DFT results

1. Sc2MoGa3 (R-3m): PET-OMAD-S (machine-learned potential) shear modulus (Hill average) 56.98 GPa, Young's modulus (Hill average) 144.8 GPa, elastic constant C11 162.2 GPa, elastic constant C12 62.73 GPa, elastic constant C13 72.41 GPa, elastic constant C33 222.4 GPa
2. Sc2S3 (R-3c): PET-OMAD-S (machine-learned potential) shear modulus (Hill average) 36.44 GPa, Young's modulus (Hill average) 95.32 GPa, elastic constant C11 122.5 GPa, elastic constant C12 61.11 GPa, elastic constant C13 61.71 GPa, elastic constant C33 130.6 GPa
3. CaMoN2 (P63/mmc): PET-MAD-S 1.6 (machine-learned potential) shear modulus (Hill average) 154.4 GPa, Young's modulus (Hill average) 375.4 GPa, elastic constant C11 422.9 GPa, elastic constant C12 151.6 GPa, elastic constant C13 87.55 GPa, elastic constant C33 479.8 GPa
4. Co<sub>3</sub>CuAl<sub>4</sub> (P4/mmm): SevenNet-0 (machine-learned potential) shear modulus (Hill average) 48.73 GPa, Young's modulus (Hill average) 132.1 GPa, elastic constant C11 194.7 GPa, elastic constant C12 130.6 GPa, elastic constant C13 134.0 GPa, elastic constant C33 183.3 GPa